Simulation summary

Task: estimate the r²SCAN result for MnGeO (Pmn21).
Answer: manganese site moment 3.67 μB, germanium site moment -0.05 μB and oxygen site moment 0.06 μB

Q: What does r²SCAN give for Ni14PtAu (Amm2)?
A: The platinum site moment is 0.27 μB and the gold site moment is 0.09 μB.

Task: estimate the r²SCAN result for Cu3TiS4 (I-42m).
Answer: sulfur site moment 0.07 μB

Task: estimate the r²SCAN result for Pd6AgAu (C2/m).
Answer: gold site moment 0.03 μB

Task: estimate the r²SCAN result for Co2TiGa (P4/mmm).
Answer: cobalt site moment 0.89 μB and titanium site moment -0.38 μB

Task: estimate the r²SCAN result for AgRhF5 (C2/c).
Answer: silver site moment 0.13 μB and rhodium site moment 0.47 μB

Task: estimate the r2SCAN+rVV10 result for C20H14CuO10 (P-1).
Answer: copper site moment 0.72 μB

Q: What does r²SCAN give for KEu(NH2)4 (C2/c)?
A: The europium site moment is 6.10 μB.

Q: What does r²SCAN give for GdZnIn (P63/mmc)?
A: The gadolinium site moment is 7.28 μB.

Task: estimate the r2SCAN+rVV10 result for Cs4ReO5 (I4).
Answer: rhenium site moment 0.33 μB

Task: estimate the r²SCAN result for V2MoRh (P4/mmm).
Answer: vanadium site moment 0.41 μB, molybdenum site moment -0.23 μB and rhodium site moment 0.17 μB

Q: What does r2SCAN+U give for Rb3Co2PaO6 (C2/m)?
A: The cobalt site moment is 2.65 μB.

Q: What does r²SCAN give for Sc6CrSb2 (P-62m)?
A: The chromium site moment is -3.09 μB.

Q: What does r2SCAN+U give for CeBiFe2O6 (Pc)?
A: The cerium site moment is 0.94 μB.

Task: estimate the r²SCAN result for Ba2GaGe (Amm2).
Answer: gallium site moment 0.10 μB

Task: estimate the r2SCAN+U result for Ba3NiRuIrO9 (P-3m1).
Answer: ruthenium site moment 1.42 μB and iridium site moment -0.71 μB